{"compound": "Cu2HgBr2ClI", "space_group": "P1", "method": "r2SCAN meta-GGA", "hole mass (harmonic mean over directions) [m_e]": 0.988, "highest zone-centre vibration of the computed cell [cm⁻¹]": 237.8, "energy of mixing from Cu2HgBr3I and Cu2HgCl3I in the P1 structure [meV/atom]": -0.581}
{"compound": "Ca2VO3", "space_group": "No. 12", "method": "HSE06 hybrid DFT", "remark": "doubtful", "hole mass (harmonic mean over directions) [m_e]": 3.259}
{"compound": "AgTaCl6", "space_group": "No. 148", "method": "DFT (PBEsol)", "remark": "doubtful", "hole mass (harmonic mean over directions) [m_e]": 2.672}
{"compound": "Na2TiWN4", "space_group": "No. 82", "method": "DFT (PBEsol)", "remark": "doubtful", "hole mass (harmonic mean over directions) [m_e]": 1.290}
{"compound": "Sr3CaSO3", "space_group": "No. 221", "method": "r2SCAN meta-GGA", "hole mass (harmonic mean over directions) [m_e]": 0.824, "highest zone-centre vibration of the computed cell [cm⁻¹]": 360.6}
{"compound": "Cu2HgSiSTeSe2", "space_group": "No. 8", "method": "r2SCAN meta-GGA", "hole mass (harmonic mean over directions) [m_e]": 0.158, "highest zone-centre vibration of the computed cell [cm⁻¹]": 454.7, "energy of mixing from Cu2HgSiSSe3 and Cu2HgSiSTe3 in the Cm structure [meV/atom]": 6.056}
{"compound": "PbZnSeTe", "space_group": "No. 9", "method": "AK13", "hole mass (harmonic mean over directions) [m_e]": 0.489}
{"compound": "Ba3Lu2Se6", "space_group": "No. 139", "method": "r²SCAN+D3(BJ)-ATM", "hole mass (harmonic mean over directions) [m_e]": 0.557}
{"compound": "MgHgZn2Se4", "space_group": "No. 121", "method": "DFT (PBEsol)", "hole mass (harmonic mean over directions) [m_e]": 0.223, "shear modulus (Hill average) [GPa]": 20.12, "Young's modulus (Hill average) [GPa]": 53.93, "elastic constant C11 [GPa]": 70.48, "elastic constant C12 [GPa]": 47.46, "elastic constant C13 [GPa]": 48.56}
{"compound": "Pb5SnTe6", "space_group": "No. 12", "method": "SCAN", "hole mass (harmonic mean over directions) [m_e]": 0.097}
{"compound": "LiVSe3", "space_group": "No. 8", "method": "DFT (PBEsol)", "hole mass (harmonic mean over directions) [m_e]": 1.156, "shear modulus (Hill average) [GPa]": 5.36, "Young's modulus (Hill average) [GPa]": 14.80, "Poisson's ratio (Hill average)": 0.380, "longitudinal speed of sound in a polycrystal [km/s]": 2.603}
{"compound": "Cs5CuAs2", "space_group": "R-3m", "method": "DFT-LDA", "hole mass (harmonic mean over directions) [m_e]": 0.797, "highest zone-centre vibration of the computed cell [cm⁻¹]": 276.3}
{"compound": "Ca2Mg2Se3S", "space_group": "Amm2", "method": "DFT-LDA", "hole mass (harmonic mean over directions) [m_e]": 0.383, "highest zone-centre vibration of the computed cell [cm⁻¹]": 355.4}
{"compound": "Fr2ZnCdI6", "space_group": "No. 164", "method": "r²SCAN+SOC", "hole mass (harmonic mean over directions) [m_e]": 0.786}
{"compound": "Pb4CdTe3Se2", "space_group": "No. 12", "method": "BEEF-vdW", "hole mass (harmonic mean over directions) [m_e]": 0.232}
{"compound": "TlInSeCl6", "space_group": "No. 82", "method": "r2SCAN meta-GGA", "remark": "doubtful", "hole mass (harmonic mean over directions) [m_e]": 5.602}
{"compound": "Ca2Ge3O8", "space_group": "No. 12", "method": "r2SCAN meta-GGA", "remark": "doubtful", "hole mass (harmonic mean over directions) [m_e]": 2.478}
{"compound": "CaPbF6", "space_group": "No. 148", "method": "DFT (PBEsol)", "remark": "doubtful: it relaxed to a cell whose proportions differ from the given one's by over 8%", "hole mass (harmonic mean over directions) [m_e]": 7.758, "shear modulus (Hill average) [GPa]": 10.96, "Young's modulus (Hill average) [GPa]": 21.70, "elastic constant C11 [GPa]": 20.05, "elastic constant C12 [GPa]": -9.15}
{"compound": "Sc3Tl2InS6", "space_group": "No. 12", "method": "r²SCAN+rVV10", "hole mass (harmonic mean over directions) [m_e]": 0.310}
{"compound": "BaCd2S3", "space_group": "Immm", "method": "HSE06 hybrid DFT", "remark": "doubtful", "hole mass (harmonic mean over directions) [m_e]": 0.576}
{"compound": "Mg2AgInSe4", "space_group": "No. 121", "method": "r²SCAN+D3(BJ)", "hole mass (harmonic mean over directions) [m_e]": 0.445}
{"compound": "MgSiAsP", "space_group": "No. 24", "method": "r²SCAN+D3(BJ)", "hole mass (harmonic mean over directions) [m_e]": 0.317}
{"compound": "BiAsS3", "space_group": "No. 31", "method": "DFT-LDA", "hole mass (harmonic mean over directions) [m_e]": 0.837}
{"compound": "Ga2BAlN3As", "space_group": "No. 6", "method": "SCAN", "hole mass (harmonic mean over directions) [m_e]": 0.344}